First-principles data

NaLuHf2O6 in R3 by r2SCAN+rVV10 -> calculated density 8.55 g/cm3, decomposition energy ΔEd (compound minus competing phases) 40 meV atom⁻¹, E_coh 7.17 eV/atom
monoclinic Mn4TaS8 in Cm, #8 by r2SCAN -> average volume per atom 20.5 Å³/atom